DFT-PBE run on K2NaCl3 (space group I4/mmm, tetragonal), (001)-plane biaxial strain: -1% finished: CBM effective mass = 0.45 mₑ